Q: What does scalar-relativistic Hartree-Fock give for a pair of neutral Rb and Hg atoms in vacuum (lowest electronic state found, relative to the separated-atom limit) (remark: not checked against measurements)?
A: The interatomic potential energy U(r) at r = 0.35 Å is 10088.1 eV, the interatomic potential energy U(r) at r = 0.4 Å is 6967.4 eV, the interatomic potential energy U(r) at r = 0.45 Å is 4906.5 eV, the interatomic potential energy U(r) at r = 0.5 Å is 3488.4 eV, the interatomic potential energy U(r) at r = 0.6 Å is 1886.5 eV and the interatomic potential energy U(r) at r = 0.7 Å is 1106.5 eV.

Q: What does scalar-relativistic ωB97M-V give for a pair of neutral Cd and Xe atoms in vacuum (collision: head-on, energy: CM frame, electronic state: lowest found) (remark: not checked against measurements)?
A: The turning-point distance for a collision energy of 1 eV is 2.709 Å, the turning-point distance for a collision energy of 3 eV is 2.316 Å, the turning-point distance for a collision energy of 10 eV is 1.915 Å, the turning-point distance for a collision energy of 30 eV is 1.584 Å, the turning-point distance for a collision energy of 100 eV is 1.259 Å and the turning-point distance for a collision energy of 300 eV is 1.001 Å.

Task: estimate the r2SCAN on HSE06 geometries result for the Al-H pair (Al_Hf–H_i) in monoclinic hafnium dioxide (charge +1, spin 1/2, about C1 symmetry, nucleus: H with 1 O at 0.97 Å, part of the defect, 3.09 Å from the atom with the most spin) (remark: a lower, rearranged state exists).
Answer: isotropic ¹H HFCC a_iso -0.76 MHz, T(¹H) (A∥ = A_iso + 2T) 1.91 MHz and net spin within the atom's Voronoi cell 0.001 electrons

Task: estimate the harmonic transition-state theory on optB88-vdW//rev-vdW-DF2 result for the reaction CN* → C* + N* on Si-terminated MnP-type RhSi(011) (axes b < a < c) (remark: the same calculation in rev-vdW-DF2 missed its lab check on barriers; the barrier may be too low, as DFT didn't follow the whole path).
Answer: 200 °C forward rate constant, log10(k/s⁻¹) -22.4, 300 °C forward rate constant, log10(k/s⁻¹) -16.5, 400 °C forward rate constant, log10(k/s⁻¹) -12.4 and log10 of the reverse reaction rate per site in s⁻¹ at unit coverages and 300 °C 2.3

Task: estimate the CCSD(T)//ωB97X-D3(BJ) result for the insertion reaction SiH2Cl2 + SiCl2 → SiHCl2SiHCl2 in the gas phase (remark: the same calculation in ωB97M-V missed its lab check on activation energies).
Answer: enthalpy of the singlet transition state relative to the separated reactants at 298 K 73.6 kJ/mol

Task: estimate the LDA on r2SCAN+rVV10 geometries result for a freestanding Hf0.5Zr0.5O2 membrane with (001) faces and 6 cation layers, derived from the polar oIII polymorph (Pca2_1) (polar axis c, Hf and Zr in alternate planes, 1×2 cell, with 2 × (OH⁻ added on the positive face and H⁺ added on the negative face), doped with 2 La for Hf and 1 O vacancy per 53 Å² cell, dopants in the outermost cation layer at the polarization's positive face) (remark: not checked against measurements; includes a lasting rearrangement of the host; sensitive to the arrangement of H).
Answer: change in the vacuum level difference across the slab relative to the undoped slab (positively polarised face minus negatively polarised face) -0.35 eV

Task: estimate the rev-vdW-DF2//r2SCAN+rVV10 result for the reaction SiHCl3(g) → SiHCl2* + Cl* (dissociative adsorption; the two halves go to the two atoms of one dimer) at whichever two nearby dimer atoms give the lowest path (bare Ge and bare Ge) on clean Ge/Si(001)-(2×1) surface with three Ge layers on top (lateral cell area of 2.36 nm²) (remark: r2SCAN+rVV10 missed its lab check on barriers).
Answer: transition-state energy relative to the adsorbed state 0.47 eV, ΔE‡ measured from the infinitely separated reactants 0.11 eV, Ea,rev 1.46 eV and max(Ej − Ei) over all states i and later states j of the reaction path 0.47 eV

Task: estimate the DFT (r2SCAN) result for Ru at the Mo(110)/β-Si3N4(0001) coincidence interface (solute on the most open Mo site, one per 1.05 nm², 15:2 cell match, 19.5° rotation, Si3N4 strain 3.6% and 1.5%) (remark: not checked against measurements; an idealized interface, with no sites tried inside the Si3N4).
Answer: energy change on moving the solute from a substitutional site in bulk Mo to the segregation site -0.35 eV

Q: What does harmonic transition-state theory on RPBE//rev-vdW-DF2 give for the surface step Al(C2H5)3I* + TiI3* → Al(C2H5)2I* + Ti(C2H5)I3* on the aluminum-terminated (110) face of Al3Ti (remark: the barrier may be too low, as DFT didn't follow the whole path)?
A: The 200 °C forward rate constant per site at unit coverages, log10(k/s⁻¹) is 2.4, the 300 °C forward rate constant per site at unit coverages, log10(k/s⁻¹) is 4.1, the 400 °C forward rate constant per site at unit coverages, log10(k/s⁻¹) is 5.2 and the log10 of the reverse reaction rate per site in s⁻¹ at unit coverages and 300 °C is 4.7.

Task: estimate the transition-state theory on r2SCAN+rVV10 result for the reaction [CHO2]* + Ru(tmm)(CO)3 → [CHO2]Ru(tmm)(CO)2* + CO (Ru(tmm)(CO)3 = tricarbonyl(trimethylenemethane)ruthenium) at a full inhibitor layer of HCOOH (bound by HCOOH + OH* → CHO2* + H2O; 4.1 per nm²) on amorphous SiO2 with 4.1 OH per nm² (1.45 nm² cell, gas at 10 Pa) (remark: not checked against measurements; an unconfirmed saddle; one patch of a glass that a learned potential made; the separated products may be too high; the slab has a lower form; with estimated vibrations).
Answer: log10 of the net turnover frequency in s⁻¹ at 150 °C, neglecting competing reactions -18.9, log10 of the net turnover frequency in s⁻¹ at 250 °C, neglecting competing reactions -15.6 and log10 of the net turnover frequency in s⁻¹ at 350 °C, neglecting competing reactions -13.4

Q: What does PBE0-D3(BJ)//ωB97X-D3(BJ) give for the gas-phase ion-pair formation e⁻ + tBuCHO → (CH3)2CCHO⁺ + CH3⁻ + e⁻ (parent molecule: 2,2-dimethylpropanal) (remark: not checked against measurements)?
A: The 0 K thermochemical limit for the reaction is 11.34 eV.

Q: What does rev-vdW-DF2 give for Mo(NH)(CO)(ads) on β-Mo2N(001) (Mo/N-term.)?
A: The C–O bond length in the adsorbate is 1.25 Å, the Mo–N bond length in the adsorbate is 2.11 Å and the N–H bond length in the adsorbate is 1.02 Å.

Q: What does r2SCAN+rVV10 on rescaled rev-vdW-DF2 geometries give for substitutional Sb at a top-layer Ni site of the Ni-terminated δ-Ni2Si(100) surface (lattice parameters b < a < c) (remark: the same calculation in rev-vdW-DF2 missed its lab check on pure metals; reference state: run without spin, though it may be magnetic)?
A: The energy of the impurity at this site relative to the same kind of site 4.4 Å deep (negative means more stable here) is -4.63 eV.

Task: estimate the r2SCAN+rVV10 result for the etch step *MoCl + *Cl → MoCl2(g) (the Mo is an adatom, and takes Cl from the terrace) on Cl-covered Mo(110) (0.9 Cl atoms per nm² on the terrace) (A = 1.12 nm² per surface cell) (remark: not checked against measurements; the open-shell product is less sure).
Answer: product desorption energy, starting from its lowest-energy adsorption mode found 5.68 eV

Task: estimate the ωB97M-V//r2SCAN+rVV10 result for the etch step (*N)3Si(NH2) + HF(g) + HF(g) → (*N)2SiF(NH2) + *NH + HF(g) (HF breaking the Si-N back bond, with a second HF as the proton's relay) on amorphous Si3N4 with 4.3 NH2 and 4.3 NH per nm² (starting geometry around one Si atom: Si-N bonds of 1.73, 1.73, 1.79 and 1.79 Å, in a cell of 1.16 nm²) (remark: not checked against measurements; one patch of a glass that a learned potential made; one site of one small amorphous model; the surface is metastable, as it has a lower form).
Answer: ΔEco-ads of the two molecules prior to reaction (negative means binding) -1.52 eV and energy of reaction at the most favorable site found, from isolated reactants to desorbed products -2.08 eV

Q: What does DFT (r2SCAN) give for an O atom (bonded to 1 In, 1 Ga and 1 Zn; 2.92 Å from the defect) at an O vacancy holding one H (charge -1; as H on metal; the missing O was bonded to 1 Ga and 3 Zn; nearest metals Zn at 1.7 Å, Zn at 1.8 Å, Zn at 2.3 Å, Ga at 2.8 Å and In at 3.5 Å) in amorphous In-Ga-Zn oxide (In:Ga:Zn = 1:2:1) (remark: such values missed their lab check; a learned potential made the glass; metals trap two of the electrons, and in HSE06 such forms are almost never as stable as charge +1)?
A: The ¹⁷O C_Q is 5.41 MHz and the quadrupolar asymmetry parameter ηQ is 0.17.

Task: estimate the HSE06 on r2SCAN geometries result for GaN [P63mc] (wurtzite structure, in tension along [2-1-10], other stresses relaxed) (remark: on a coarse k-mesh that may miss the band edges).
Answer: Eg at σ_max(r2SCAN) 1.75 eV

Q: What does HSE06 ΔSCF on r2SCAN+rVV10 geometries give for a C atom (bonded to O and 2 C; one of 4 alike) of gaseous bis(acetylacetonato)palladium (Pd(acac)2) (gas phase, single molecule) (remark: its lab check passed, but lacked some of these elements)?
A: The C 1s binding energy (referenced to the vacuum level, calibrated to one measured line) is 292.31 eV and the EB(C 1s) − EB(C 1s of C bonded to 4 H in gas-phase CH4) is 1.47 eV.

Q: What does r2SCAN + Boltzmann transport give for tetragonal tungsten disilicide (remark: this method missed its lab check)?
A: The a-axis phonon-limited resistivity at 373 K is 16.8 uOhm cm, the phonon-limited electrical resistivity along c at 373 K is 11.2 uOhm cm and the orientationally averaged phonon-limited resistivity at 373 K is 14.4 uOhm cm.

Q: What does PBEsol (partly with r2SCAN force constants) + T-matrix and Boltzmann transport give for a Sn atom occupying a Ga lattice site in β-gallia (octahedral Ga site, +1 charge state, free-carrier scattering neglected, defect concentration 1×10²⁰ cm⁻³, directionally averaged) (remark: the same calculation in r2SCAN missed its lab check on dopants that give free carriers; the defect's scattering is probably a little low; probably a little high, from the phonon mesh)?
A: The lattice thermal conductivity reduction at room temperature is 6.0 % and the 1/κ_defective − 1/κ_pristine at room temperature is 3.7 m K/kW.

Task: estimate the rev-vdW-DF2//r2SCAN+rVV10 result for the reaction BuNH2 → C4H10N* + H* (by C-H scission; BuNH2 = butylamine) on bare Ru(0001) (1.01 nm² cell) (remark: r2SCAN+rVV10 missed its lab check on barriers).
Answer: ΔE‡ (from the adsorbed state) 0.60 eV and transition-state level, with the zero of energy at the separated reactants -1.01 eV

Task: estimate the DFT (r2SCAN) result for polar orthorhombic (Pca21) HfO2 with Ce on 6.25% of the cation sites ((001) layer under equibiaxial strain of -1%, one Hf30Ce2O64 special quasi-random cell, domain-wall-free polarization reversal through the tetragonal phase) (remark: the same calculation in r2SCAN+rVV10 missed its lab check; real films switch at far lower fields).
Answer: intrinsic Ec from the steepest slope of the path (forward) 16.9 MV/cm and homogeneous-switching coercive field from the path's steepest slope, backward 16.3 MV/cm

Q: What does ωB97M-V/SMD//B3LYP-D4 give for the nucleophilic cleavage by F⁻ of the Si–N bond in the SiF3-NHSiH3 cluster model of Si3N4 in aqueous media (1 M etchant, 3 more waters treated explicitly, associative channel) (remark: this method missed its lab check; the vibrations don't confirm a saddle)?
A: The Eel(TS1, Si-F formation) − Eel(separated reactants) is -33.2 kJ/mol.

Task: estimate the rev-vdW-DF2//PBE0-D3(BJ) result for the gas-phase reaction HCOOH → CO2 + H2 (remark: the same calculation in ωB97M-V missed its lab check on main-group barriers).
Answer: Eyring activation enthalpy at 298 K (single step) 248.5 kJ/mol

Q: What does r2SCAN on r2SCAN+rVV10 geometries give for an m-ZrO2 (011) slab in vacuum (P21/c, 8 cation layers) (double-sided HCl adsorption, 3 per side per 38 Å² cell) (remark: not checked against measurements)?
A: The γ_surf (mean of both faces, relative to the crystal and free HCl at 0 K) is -0.30 J/m^2, the energy with respect to the bulk monoclinic (P21/c) phase and isolated HCl at 0 K is -87.9 meV per cation and the E_ads per HCl on the clean slab (negative if exothermic) is -1.489 eV.

Q: What does r2SCAN+rVV10 give for the reaction Br* + H* → HBr(g) (recombinative desorption) at neighbouring atoms of two dimers in one row (Si-Br and Si-H) on otherwise clean Si(001)-2×1 (2.36 nm² cell) (remark: not checked against measurements; the reference surface relaxed to a lower form)?
A: The energy change of reaction, final state = separated products is 2.86 eV.

Task: estimate the HSE06 ΔSCF on r2SCAN geometries result for an O atom (neighbours Zn at 1.96 Å (which has 4 O), Zn at 2.02 Å (4 O), Zn at 2.06 Å (4 O), In at 2.22 Å (5 O)) in amorphous InGaZnO4 (cooled at 270 K/ps) (defect-free, quenched sample 6) (remark: not checked against measurements; a learned potential made the glass).
Answer: ΔBE(O 1s) relative to the O mean in the defect-free film 0.14 eV

Task: estimate the transition-state theory on r2SCAN+rVV10 result for the reaction MoOF4 → MoOF3* + F* at a full inhibitor layer of aniline (bound by aniline → C6H6N* + ½ H2; 4.5 per nm²), less one molecule per cell, on bare TiN(100) (1.78 nm² cell, gas at 10 Pa) (remark: not checked against measurements; from a constrained structure, not a true saddle; with estimated vibrations).
Answer: activation energy for reaction out of the adsorbed state from the Arrhenius equation at 400 °C 0.24 eV, log10(A / s⁻¹) for the reaction from the adsorbed state at 400 °C 13.2, log k (base 10, k in s⁻¹) for the surface reaction from the adsorbed state at 400 °C 11.4, log10 of the rate constant of the reverse reaction in s⁻¹ at 400 °C 4.4 and lg of the reactive collision probability at the surface at 400 °C 0.0

Task: estimate the r2SCAN-D4/SMD//B3LYP-D4 with no outer waters result for inner-sphere complex formation in water ([Bi(H2O)8]³⁺ + Cl⁻ ⇌ [BiCl(H2O)7]²⁺ + H2O) (remark: the same calculation in ωB97M-V/SMD missed its lab check; the method's mean absolute error on like measurements is 8.8 log units).
Answer: binding constant expressed as log10 K at 25 °C 12.7

Q: What does DFT (r2SCAN) give for the (110) surface plane of AuAl2 (purple gold) [Fm-3m, No. 225] (fluorite, relaxed 1×1 slab, thickness 17.0 Å, interlayer spacing at the cut 2.12 Å, mixed Au–Al termination on both faces)?
A: The WF is 4.64 eV.

Q: What does r2SCAN+SOC + Boltzmann transport with a constant mean free path give for L21 Cu2ZrAl (r²SCAN geometry) (remark: the same calculation in r2SCAN missed its lab check)?
A: The low-field Hall coefficient R0 at T = 295 K is -2.02 ×10⁻¹⁰ m³/C.

Q: What does DFT (r2SCAN) give for V_O near an interface of Hf0.5Zr0.5O2/SiO2/Si(001) (1.1 Å into the amorphous Hf0.5Zr0.5O2 from interface 2, the first interface of SiO2 with Hf0.5Zr0.5O2, total charge +1, reaction: H in the O vacancy → the vacancy + H on a nearby anion) (remark: one path at one site in one model; only H's modes are counted, with one too many at the saddle; not checked against measurements)?
A: The zero-point vibrational energy (ZPVE) correction to the forward barrier height, with H is 0.057 eV, the zero-point correction to the forward migration or reaction barrier for ²H is 0.040 eV, the ΔZPE of the reverse barrier with hydrogen is -0.074 eV, the change in reverse barrier height due to zero-point energy, D case is -0.053 eV, the ZPE correction to the reaction energy (H) is 0.131 eV and the reaction-energy shift from zero-point motion for ²H is 0.093 eV.